DFT results

Q: What does r²SCAN+rVV10 give for Ta2CS2 (P-3c1)?
A: The magnetic moment is 0.0 μB/atom.

Task: estimate the r²SCAN+rVV10 result for Rb$_{2}$CuNbTe$_{4}$ (Fddd).
Answer: magnetic moment 0.0 μB/atom

Task: estimate the r²SCAN+rVV10 result for Lu$_{2}$Y$_{5}$N$_{6}$F$_{2}$ (R$\bar{3}$m).
Answer: magnetic moment 0.0 μB/atom

Task: estimate the r²SCAN+rVV10 result for CsSc4Zr3N8 (P-6m2).
Answer: magnetic moment 0.0 μB/atom